F at the Σ5 (310)[001] symmetric tilt grain boundary in fcc Al, substituting for Al, 3.96 solute atoms per nm² by PBEsol + Landauer transport (remark: the same calculation in r2SCAN missed its lab check on pure metals' clean boundaries; the solute changed the boundary's structure; may not be converged) -> specific resistance added to the clean boundary's 0.441 fΩ m², specific resistance 0.759 fΩ m², mean electron reflection probability 53.5 %, Landauer conductance per area 0.7051 ×10¹⁵ S/m²
Ag at the Σ5 (210)[001] symmetric tilt grain boundary in bcc W, substituting for W, 1.11 solute atoms per nm² by LAK + Landauer transport (remark: the same calculation in r2SCAN missed its lab check on pure metals' clean boundaries; may not be converged) -> specific resistance added to the clean boundary's 0.17 fΩ m², specific resistance 1.77 fΩ m², mean electron reflection probability 56.9 %, Landauer conductance per area 0.3221 ×10¹⁵ S/m²
Mo solutes at the symmetric Σ11 (113)[1-10] tilt boundary in fcc Rh, on Rh sites, solute coverage 1.19 atoms/nm² by LAK + Landauer transport (remark: the same calculation in r2SCAN missed its lab check on pure metals' clean boundaries; the solute hardly binds there; the solute's site lies off the boundary plane; may not be converged) -> specific resistance added to the clean boundary's 0.040 fΩ m², specific resistance 0.227 fΩ m², mean electron reflection probability 35.0 %, Landauer conductance per area 1.546 ×10¹⁵ S/m²
manganese replacing aluminum at a Σ5 (210)[001] symmetrical tilt boundary in CsCl-structured NiAl, areal solute density 5.45 atoms/nm² by r²SCAN + Landauer transport (remark: this method missed its lab check on pure metals' clean boundaries; what a magnetic solute adds depends strongly on the functional; may not be converged) -> specific resistance added to the clean boundary's 0.272 fΩ m², specific resistance 1.09 fΩ m², mean electron reflection probability 52.6 %, Landauer conductance per area 0.4827 ×10¹⁵ S/m²